A Zn atom (bonded to 5 O; to 4 O without the defect; 2.51 Å from the defect) at interstitial H (charge +1; as a hydroxyl; nearest metals Zn at 2.4 Å, Zn at 2.5 Å, Zn at 2.6 Å, Zn at 2.8 Å and Zn at 2.9 Å) in amorphous In-Ga-Zn-O (In:Ga:Zn = 1:3:6) was studied in r2SCAN (remark: not checked against measurements; a learned potential made the glass; includes a lasting rearrangement of the glass; without the cell's charged background, about 0.2 eV higher per unit of positive charge; with the core hole its sign may differ), where its initial-state Zn 1s binding-energy shift (relative to its element's mean in the defect-free film) equals 0.11 eV and its initial-state Zn 1s binding-energy shift (relative to the same atom without the defect) equals -0.48 eV. Within r2SCAN, a Zn atom (bonded to 4 O; 2.93 Å from the defect) at an O vacancy (charge 0; the missing O was bonded to 2 Ga and 1 Zn; nearest metals Ga at 1.6 Å, Ga at 1.6 Å, Zn at 2.9 Å, Zn at 3.4 Å and Zn at 3.4 Å) in amorphous Ga-Zn oxide (Ga:Zn = 1:2) (remark: not checked against measurements; a learned potential made the glass; includes a lasting rearrangement of the glass; with the core hole its sign may differ) is found to have an initial-state Zn 1s binding-energy shift (relative to its element's mean in the defect-free film) of 0.14 eV and an initial-state Zn 1s binding-energy shift (relative to the same atom without the defect) of 0.03 eV. A Zn atom (bonded to 5 O; 4.00 Å from the defect) at an O vacancy (charge +2; the missing O was bonded to 1 In and 3 Zn; nearest metals Zn at 2.0 Å, In at 2.3 Å, Zn at 2.4 Å, Zn at 2.5 Å and In at 3.6 Å) in amorphous In-Ga-Zn-O (In:Ga:Zn = 5:1:6) was studied in r2SCAN (remark: not checked against measurements; a learned potential made the glass; without the cell's charged background, about 0.2 eV higher per unit of positive charge; with the core hole its sign may differ), where its initial-state Zn 1s binding-energy shift (relative to its element's mean in the defect-free film) equals 0.07 eV and its initial-state Zn 1s binding-energy shift (relative to the same atom without the defect) equals 0.26 eV. A Zn atom (bonded to 4 O; 3.76 Å from the defect) at an O vacancy holding two H (charge 0; as two H on metals; the missing O was bonded to 3 In; nearest metals In at 2.0 Å, In at 2.3 Å, In at 2.8 Å, Zn at 3.5 Å and Zn at 3.6 Å) in a-InZnO (In:Zn = 1:5) was studied in r2SCAN (remark: not checked against measurements; a learned potential made the glass; with the core hole its sign may differ), where its initial-state Zn 1s binding-energy shift (relative to its element's mean in the defect-free film) equals -0.26 eV and its initial-state Zn 1s binding-energy shift (relative to the same atom without the defect) equals 0.07 eV.